Simulation summary

HSE06+rVV10 on r²SCAN+rVV10 geometries gives free-standing monolayer h-BN with a four-atom hole (one N and its three neighbours) whose 6 rim atoms are O-substituted, plus one adsorbed Cd atom (adsorption geometry, 68-atom sheet under periodic boundary conditions) an E_HOMO vs. vacuum level on the side with the atom of -5.08 eV and a lowest unoccupied molecular orbital (LUMO) energy with respect to the vacuum on the atom's side of the sheet of -1.23 eV.

rev-vdW-DF2 predicts that CH3CH(CH3)NCCH2 on the Ni/Si-terminated NiSi(010) surface (b < a < c setting) has a shortest C–Ni bond length between adsorbate and surface of 2.15 Å, a shortest C–Si bond length between adsorbate and surface of 1.90 Å, a shortest N–Si bond length between adsorbate and surface of 1.77 Å, a maximum C-C bond length within the adsorbate of 1.53 Å and a longest C-N bond length in the adsorbate of 1.49 Å.

LAK on r²SCAN geometries gives a Ga atom (neighbours O at 1.83, 1.87, 1.88 and 1.90 Å; nearest metal In at 3.11 Å; 6.9 Å from the defect) at an O vacancy holding one H (charge 0; as H on metal; the missing O was bonded to 1 In and 2 Ga; nearest metals Ga at 1.7 Å, Ga at 2.1 Å, In at 3.0 Å, Ga at 3.2 Å and Ga at 3.3 Å) in amorphous phase of In-Ga-Zn-O with 1:4:1 cation stoichiometry (remark: a learned potential made the glass; it may ionize in a larger cell; this form is never the stable one in HSE06) a s-orbital spin population in the atom's PAW sphere of 0.006 electrons, a l = 1 projected spin population in the atom's PAW augmentation sphere of 0.004 electrons and a d contribution to the atomic spin moment inside the PAW sphere of 0.001 electrons.

r²SCAN with semicore states predicts that an O atom (bonded to 4 In at 2.14 to 2.28 Å) in amorphous phase of In-Ga-Zn-O with 10:1:1 cation stoichiometry (undefected host, quenched structure no. 6) (remark: such values missed their lab check; a learned potential made the glass) has a ¹⁷O quadrupole coupling constant (C_Q) of 3.50 MHz.

r²SCAN+rVV10 with PBEsol's Born charges and ε∞ predicts that perovskite-type SrHfO3 in which 1 Sr are replaced by Bi and 1 Sr by K, per 8 formula units (lowest-energy configuration found, zero stress, space group Pm, pseudocubic axes a ≤ b ≤ c, single-domain response at 0 K and constant strain) (remark: this method missed its lab check; the cell is polar, so this may be a frozen ferroelectric's response) has a min. principal dielectric constant (static) of 31.2, an intermediate principal static dielectric constant of 34.5 and a largest principal zero-frequency dielectric constant of 48.9.

PBEsol on rescaled r²SCAN geometries gives a freestanding (112) thin film (t = 1.83 nm) of titanium trialuminide (I4/mmm) (D0₂₂ (tI8) phase, 8-atomic-layer film, temperature 300 K, current flowing along [11-1]) (remark: not checked against measurements; functionals differ widely on its moments) a ballistic conductance per unit width G/W of 8.67 G₀/nm, a ballistic conductance per unit cross-sectional area of 0.368 ×10¹⁵ S/m², a ballistic conductance per unit area relative to bulk of 0.715 and a (σ/τ)/(σ/τ)_bulk at equal constant τ of 0.443.

r2SCAN gives a Zn atom (bonded to 4 O; 2.41 Å from the defect) at interstitial H (charge +1; as a hydroxyl; nearest metals Zn at 2.4 Å, Zn at 2.4 Å, Zn at 2.5 Å, Zn at 2.6 Å and Zn at 2.7 Å) in a-InZnO (In:Zn = 1:5) (remark: not checked against measurements; a learned potential made the glass; includes a lasting rearrangement of the glass; without the cell's charged background, about 0.2 eV higher per unit of positive charge; with the core hole its sign may differ) an initial-state Zn 1s core-level binding energy shift relative to the Zn average in the defect-free film of 0.28 eV and a Zn 1s binding energy shift in the initial-state approximation, relative to the same atom without the defect of -0.23 eV.

PBE0-D3(BJ)/SMD//B3LYP-D4 gives the aqueous cleavage of the Si-O bond of Si(OH)2F-OSi(OH)3 (a cluster model of SiO2) by water (1 further explicit water, in pure water, associative path) (remark: this method missed its lab check) a complexation free energy at 25 °C (reactant complex minus separated reactants) of -1.9 kJ/mol, a free energy of the Si–O bond-forming transition state TS1 relative to the isolated reactants at 25 °C of 42.9 kJ/mol, a Gibbs free energy at 25 °C of adduct intermediate Int1 referenced to the infinitely separated reactants of 36.1 kJ/mol, a ΔG(separated reactants → TS2) at 25 °C with 2 H transfers in TS2 of 74.1 kJ/mol, a Gibbs energy ΔG of the 2nd intermediate (addition complex) relative to the infinitely separated reactants at 25 °C of 54.7 kJ/mol and a G(product complex) − G(separated reactants) at 25 °C of 20.7 kJ/mol.